First-principles data

compound, space group, method, remark, mixing energy relative to ZrC and TaC in the Fm-3m structure [meV atom⁻¹]
Ta3ZrC4, #221, PBEsol, doubtful, -7.368